First-principles data

quadruple perovskite Cu₃LaO₁₂Ru₄ / DFT (r2SCAN) / cell volume per atom: 10.4 Å3/atom
monoclinic AlLi₂Ni₃O₆ (C2) / r2SCAN+U / cell volume per atom: 8.6 Å3/atom